With r²SCAN+D3(BJ), we obtain for a Zn(Li) center in Sr2LiSiO4F (No. 11) (1/4 substitution) a calculated widest gap near the Fermi level of 3.148 eV and a calculated gap between filled and empty levels of 1.227 eV.
Calculations on Nb2PtS6 (No. 12) with r²SCAN+D3(BJ) yield a volume of 19.2 Å³ per atom.
Calculations on a V(S)⁰ center in W2SSe3 (No. 25) (simulation box of 24 atoms) with M05-2X yield a calculated widest gap near the Fermi level of 2.992 eV and a calculated gap between filled and empty levels of 2.992 eV.
Calculations on the (10-10) surface of TaMnGe (P-62m) (22.2 Å film) with HSE06 yield a calculated band gap of 0.00 eV.
Calculations on Ga5PSb4 (No. 82) with r2SCAN yield a calculated widest gap near the Fermi level of 0.720 eV and a calculated gap between filled and empty levels of 0.720 eV.
Calculations on W6Ag (R-3) with EAM (force field) yield an elastic constant C44 of 116.7 GPa, a Poisson's ratio (Hill average) of 0.279, a longitudinal speed of sound in a polycrystal of 4.863 km/s, a transverse speed of sound in a polycrystal of 2.694 km/s and an elastic Debye temperature of 352.1 K.
Calculations on a (100) slab of AlNi4 (No. 74) (t_film = 7.6 Å) with HSE06 yield a density of states within about 0.2 eV of the Fermi level of 0.216 states/eV per atom, a spin polarisation near the Fermi level of 20.73 % and a largest spin moment on one atom of 0.978 μB.
Calculations on an atomically thin sheet of CoC4N2H8O4 (No. 12) (2-layer-thick film) with PBEsol+DMFT yield a largest lasting moment of a d shell in the paramagnet of 2.869 μB and a largest instantaneous moment of a d shell of 2.895 μB.